First-principles data

- ErCl2(311) slab (F-43m): r2SCAN+D4 surface formation energy 0.5 J/m²